First-principles data

compound & space group & system & functional & result \\
\hline
Li$_3$PSe$_4$ (lithium tetraselenophosphate) & No. 31 & ε$_{biax}$ = -2.4% in the (010) plane, all other strains zero & DFT-HSE06 & average nearest-neighbour interatomic distance 2.301 Å; smallest first-neighbour distance of phosphorus 2.195 Å; distance from P to its farthest first-shell neighbor 2.201 Å \\
FeRh$_2$S$_4$ & No. 2 & ε = +2% along [001], all other strain components zero & DFT-PBEsol & average nearest-neighbour interatomic distance 2.305 Å; smallest first-neighbour distance of sulfur 2.304 Å; distance from S to its farthest first-shell neighbor 2.489 Å \\
NbMoS$_4$ & - & nanosheet, biaxially strained in plane by +1% & DFT-r2SCAN & average nearest-neighbour interatomic distance 2.432 Å; z$_{max}$ − z$_{min}$ of the atomic positions 3.085 Å; smallest first-neighbour distance of sulfur 2.424 Å; distance from S to its farthest first-shell neighbor 2.485 Å \\
Zr$_6$GeSb & No. 200 & lattice fixed to that of Nb$_6$GeSb & DFT-r2SCAN & average nearest-neighbour interatomic distance 2.622 Å; mean Zr-site bond distance (CN = 14) 3.033 Å \\
HfTi2PdNi3P4 & Pm & on the lattice of HfTi2PdNi3As4 & DFT-r2SCAN & average nearest-neighbour interatomic distance 2.408 Å; d$_{avg}$ (P site to first-shell neighbours) 2.512 Å \\
Hf11Ru & Immm & on the lattice of Nb11Ru & DFT-r2SCAN & average nearest-neighbour interatomic distance 2.704 Å; d$_{avg}$ (Hf site to first-shell neighbours) 2.983 Å \\
Pb$_3$HgZn$_3$S$_7$ & No. 160 & lattice fixed to that of Cd$_3$HgZn$_3$S$_7$ & DFT-HSE06 & average nearest-neighbour interatomic distance 2.398 Å; mean Pb-site bond distance (CN = 4) 2.690 Å \\
TeBr & No. 12 & +2.25% shear deformation between [010] and [100] & r2SCAN+D3(BJ) & average nearest-neighbour interatomic distance 2.743 Å; smallest first-neighbour distance of bromine 2.570 Å; distance from Br to its farthest first-shell neighbor 2.943 Å \\
Ga$_2$SeTe$_2$ & No. 160 & lattice fixed to that of Sb$_2$SeTe$_2$ & r2SCAN+rVV10 & average nearest-neighbour interatomic distance 2.781 Å; mean Ga-site bond distance (CN = 6) 2.871 Å \\
Sr$_2$CdH$_6$ & No. 139 & lattice fixed to that of Ba$_2$CdH$_6$ & DFT-r2SCAN & average nearest-neighbour interatomic distance 2.231 Å; mean Sr-site bond distance (CN = 4) 2.535 Å \\
CuCrO$_4$ (cupric chromate) & No. 63 & +0.8% strain applied along the [100] axis & DFT-r2SCAN & average nearest-neighbour interatomic distance 1.709 Å; smallest first-neighbour distance of oxygen 1.642 Å; distance from O to its farthest first-shell neighbor 1.698 Å; average strain perpendicular to the loading direction -0.324 % \\
Co7Sn & Fm-3m & on the lattice of Pd7Sn & DFT-r2SCAN & average nearest-neighbour interatomic distance 2.800 Å; mean Co-site bond distance (CN = 12) 2.800 Å \\
MnS$_2$ (manganese disulphide) & No. 186 & ε$_{biax}$ = -3.6% in the (0001) plane, all other strains zero & rev-vdW-DF2 & average nearest-neighbour interatomic distance 2.294 Å; smallest first-neighbour distance of manganese 2.291 Å; distance from Mn to its farthest first-shell neighbor 2.300 Å \\
cubic pyrochlore calcium pyrotantalate & - & ε = +1% along [110], all other strain components zero & DFT-HSE06 & average nearest-neighbour interatomic distance 2.054 Å; smallest first-neighbour distance of oxygen 1.971 Å; distance from O to its farthest first-shell neighbor 2.272 Å \\
In$_2$GaN$_3$ & No. 156 & lattice fixed to that of In$_2$AlN$_3$ & DFT-r2SCAN & average nearest-neighbour interatomic distance 2.032 Å; mean Ga-site bond distance (CN = 4) 2.007 Å \\
YPt2Ge2 & P4/nmm & on the lattice of UPt2Ge2 & DFT-PBEsol & average nearest-neighbour interatomic distance 2.600 Å; mean Y-site bond distance (CN = 16) 3.258 Å \\
Zr2GePTe2 & P-4m2 & on the lattice of Zr2GeAsTe2 & r2SCAN+D3(BJ) & average nearest-neighbour interatomic distance 2.851 Å; mean P-site bond distance (CN = 8) 2.779 Å \\
PtCu$_3$ & No. 25 & ε = -3% along [010], all other strain components zero & DFT-PBEsol & average nearest-neighbour interatomic distance 2.530 Å; smallest first-neighbour distance of copper 2.526 Å; distance from Cu to its farthest first-shell neighbor 2.737 Å \\
HfO$_2$ (hafnium(IV) oxide) & No. 225 & lattice fixed to that of NpO$_2$ & DFT-PBEsol & average nearest-neighbour interatomic distance 2.304 Å; mean Hf-site bond distance (CN = 8) 2.304 Å \\
C$_{12}$H$_{12}$N$_2$Te$_2$ & No. 2 & ε = +3% along [001], all other strain components zero & r2SCAN+D3(BJ) & average nearest-neighbour interatomic distance 1.218 Å; smallest first-neighbour distance of nitrogen 1.333 Å; distance from N to its farthest first-shell neighbor 1.339 Å \\
MgIn$_2$S$_4$ (magnesium thioindate) & No. 186 & ε = +1% along [1$\bar{1}$00], all other strain components zero & r2SCAN+D3(BJ) & average nearest-neighbour interatomic distance 2.479 Å; smallest first-neighbour distance of magnesium 2.373 Å; distance from Mg to its farthest first-shell neighbor 2.616 Å \\
TcCuF$_6$ & No. 148 & - & DFT-r2SCAN & average nearest-neighbour interatomic distance 1.930 Å; lattice parameter c 13.91 Å; mean Cu-site bond distance (CN = 6) 2.043 Å \\
Pb$_4$Zr$_3$O$_{10}$ & No. 139 & lattice fixed to that of Ba$_4$Zr$_3$O$_{10}$ & DFT-HSE06 & average nearest-neighbour interatomic distance 2.247 Å; d$_{avg}$ (Pb site to first-shell neighbours) 2.935 Å \\
CaNaAuGeS4 & C2 & on the lattice of CaAgAuGeS4 & DFT-PBEsol & average nearest-neighbour interatomic distance 2.363 Å; mean Na-site bond distance (CN = 2) 2.629 Å \\